LDA (VWN) gives LaH₂I (P-3m1) a direction-averaged hole mass mh (harmonic mean) of 1.130 m₀.
r2SCAN predicts that a neutral missing Mo atom (6-fold site) in MoZrCN (P3) (calculated in a cell of 36 atoms) has a N(E) within ~0.4 eV of EF of 0.351 states/eV per atom.